Calculated properties

Ga5AlN2P4 (#8), O-for-N substitution (ON) (site 1 of 2), 1 out of 6 / r²SCAN / a 13.52 angstrom / lattice parameter b 3.699 angstrom / c-axis length 8.585 angstrom / average distance from the impurity site to the 4 nearest atoms 2.231 angstrom / per-atom volume change ΔV/V0 1.395 %
Mg2IrCu3 (#166), neutral B at an interstitial site (B_i), cell size N_atoms = 24 / r²SCAN / N(E) within ~0.4 eV of EF 0.327 states/eV per atom
ZrFe2Zn20 (#227) / WC / calculated band gap Eg 0.00 eV
V (Im-3m), Co substituting for V, 6.25% Co / r²SCAN / N(E) within ~0.4 eV of EF 1.384 states/eV per atom
Ti4N4SO (#8) / LDA / directionally averaged hole effective mass (harmonic mean) 3.068 m0
Ba2Se3 (#2), (001)-oriented surface, thickness t = 19.5 Å / HSE / electron affinity χ 2.21 eV
Ti2Se3 (#167), (10-11)-oriented surface, thickness t = 7.8 Å / r2SCAN+SOC / ionization potential (IP) 4.94 eV
Ti5Al (#65) / PET-MAD-S 1.6 (machine-learned potential) / formation energy per atom -0.17 eV atom⁻¹
Rb2TiBr4I2 (#12), (110)-oriented surface, thickness t = 12.4 Å / SCAN+rVV10 / ionization potential (IP) 6.14 eV
PtNi2Cu3 (P3m1), (11-20) surface, 5.2 Å film / HISS (remark: doubtful: it includes the strain energy of another functional's geometry) / surface energy γ 1.45 J/m²
Zn2ZrGe2 (#63), (001)-oriented surface, thickness t = 9.5 Å / SG4 / E_vac − EF 4.34 eV
Zr2Sn (#139), (001)-oriented surface, thickness t = 14.3 Å / PET-MAD-S 1.6 (machine-learned potential) / surface energy γ 2.18 J/m²
W2VReS8 (#44), neutral H at an interstitial site (H_i), 24 atoms per supercell, pure elements as reference / LDA (remark: doubtful: it includes the strain energy of another functional's geometry) / defect formation energy 0.97 eV
NdScO4 (#8) / GGA-PBEsol / magnetic moment per atom 0.50 μB per atom
LiCuGa2Se4 (#121) / GGA-PBEsol / directionally averaged hole effective mass (harmonic mean) 0.298 m0
InGaAl4P6 (#156), neutral vacancy on the P sublattice (VP) (site 6 of 6), 36 atoms per supercell, pure elements as reference / MACE-MPA-0 (machine-learned potential) / defect formation energy 2.87 eV
Sc4ZrN5 (Immm), (010) surface, 4.5 Å film / r²SCAN / N(E) within ~0.2 eV of EF 0.348 states/eV per atom
CsRb4Br5 (#139), (110)-oriented surface, thickness t = 6.9 Å / mBEEF (remark: doubtful: it includes the strain energy of another functional's geometry) / surface energy γ 0.12 J/m²
Hf2ZrS2Se4 (C2/m), sheet, 2 layers / r2SCAN+D3(BJ) / directionally averaged hole effective mass (harmonic mean) 0.216 m0
NbMoSe3Te (Pmn21), sheet, 1 layer / HISS (remark: doubtful) / E_vac − EF 5.80 eV
CoPd2Al3 (#123), (110)-oriented surface, thickness t = 8.2 Å / r²SCAN / surface energy γ 1.59 J/m²
Zr4IrPt7Ag4 (#5), pair in the far arrangement / r2SCAN+SOC / N(E) within ~0.4 eV of EF 0.370 states/eV per atom
MgY4In3 (I4/mmm), (100) surface, 13.1 Å film / N12 / E_vac − EF 3.43 eV
Ga3AlB4N8 (#6) / r2SCAN+D3(BJ) / a 4.448 angstrom / lattice parameter b 2.707 angstrom / c-axis length 11.55 angstrom / β (conventional cell) 96.48 °
Mg3TiNi4 (#123), (110)-oriented surface, thickness t = 6.3 Å / PET-OMat-S (machine-learned potential) / surface energy γ 1.40 J/m²
Mg2Al2S2Se3, neutral Al-on-Mg antisite in a sheet, 36-atom cell, from the pure elements / MACE-MPA-0+D3(BJ) (machine-learned potential) / defect formation energy 0.91 eV
Hf2Ti2C3N (#166), neutral vacancy on the N sublattice (VN), 32 atoms per supercell, pure elements as reference / rev-vdW-DF2 (remark: doubtful: it includes the strain energy of another functional's geometry) / defect formation energy 3.08 eV
RbKS (#62), (110)-oriented surface, thickness t = 10.6 Å / MGGAC / calculated band gap Eg 2.56 eV
Cu2Ag7 (P-31m) / r²SCAN / density ρ 10.12 g/cc / mean distance to the closest neighbouring atom 2.771 angstrom / a 4.922 angstrom / c-axis length 6.902 angstrom / mean interatomic distance between copper and its 12 nearest neighbouring atoms 2.805 angstrom
Ge13Si3 (R3m), Bi substituting for Ge (site 9 of 13), 1 in 39 / PET-OMAD-S (machine-learned potential) / substitutional energy 1.16 eV
AuAl (#129), (001)-oriented surface, thickness t = 15.8 Å / WC / E_vac − EF 4.31 eV
Rb2NaIrBr6 (#164), (11-20)-oriented surface, thickness t = 11.0 Å / GGA-PBEsol / ionization potential (IP) 5.24 eV